DFT results

HSE06 predicts that the CoIr$_3$ (100) surface (No. 44) (film 5.4 angstroms in thickness) has a calculated band gap of 0.00 eV.
HISS gives Cd substituting for Ag in Cu$_3$Ag$_2$Pt (No. 47) (substituted fraction x = 1/12) a density of states within about 0.4 eV of the Fermi level of 0.229 states/eV per atom.
HSEsol gives a (100) surface slab of GaScY (approximately 8 Å thick, indexed in the ordered unit cell, with Cd on the outermost Ga sites) a work function of 3.68 eV.
PBEsol predicts that the Pt$_4$YGe (001) surface (No. 51) (film 20.5 angstroms in thickness) has a density of states within about 0.2 eV of the Fermi level of 0.356 states/eV per atom.